First-principles data

According to HSE, NaAsF6 (sodium hexafluoroarsenate(V)) (R-3) has a theoretical least direct gap of 8.41 eV.
At the HSE level, gadolinium zirconate pyrochlore shows a theoretical least direct gap of 4.79 eV, a theoretical band gap with spin-orbit coupling of 4.69 eV, a density of 6.87 g/cm³ and an energy above competing phases of 15 meV/atom.
At the HSE level, KLi2P (Pmmn) shows a theoretical least direct gap of 1.69 eV, a density of 1.61 g/cm³ and an energy above competing phases of -14 meV/atom.
According to HSE, ZnGaON (Pmc21) has a theoretical least direct gap of 1.81 eV, a theoretical band gap with spin-orbit coupling of 1.77 eV, a density of 5.83 g/cm³ and an energy above competing phases of 77 meV/atom.
At the HSE level, half-Heusler TiPdSn shows a theoretical least direct gap of 1.64 eV.
At the HSE level, Ba3P2S8 (barium tetrathiophosphate) (P-3m1) shows a theoretical least direct gap of 3.11 eV, a density of 3.59 g/cm³ and an energy above competing phases of 10 meV/atom.
At the HSE level, K2MgGeTe4 (I-42m) shows a theoretical least direct gap of 1.43 eV.
According to HSE, Na2SO3 (P-3) has a theoretical least direct gap of 6.72 eV, a density of 2.62 g/cm³ and an energy above competing phases of 81 meV/atom. Experimentally, Na2SO3 (P-3) has a density of 2.633 g/cm³.
At the HSE level, Al2(C8H22N2)(PO4)2F2 (P-1) shows a theoretical least direct gap of 7.64 eV.
At the HSE level, KTlCl4 (I41/a) shows a theoretical least direct gap of 3.65 eV.
According to HSE, GaNbO4 (C2/m) has a theoretical least direct gap of 5.41 eV and a theoretical band gap with spin-orbit coupling of 5.12 eV.
At the HSE level, LuPaO4 (P4/mmm) shows a theoretical least direct gap of 4.25 eV, a density of 10.44 g/cm³ and an energy above competing phases of -119 meV/atom.
At the HSE level, WFeSi (F-43m) shows a theoretical least direct gap of 1.43 eV.
At the HSE level, Al6C3N2 (R-3m) shows a theoretical least direct gap of 1.27 eV.
At the HSE level, Ca3Ga2P4 (C2/c) shows a theoretical least direct gap of 1.78 eV and a theoretical band gap with spin-orbit coupling of 1.68 eV.
According to r2SCANh, Ruddlesden-Popper Ba2ZrO4 (I4/mmm) has a theoretical least direct gap of 4.63 eV, a theoretical band gap with spin-orbit coupling of 4.46 eV, a density of 6.06 g/cm³ and an energy above competing phases of -9 meV/atom.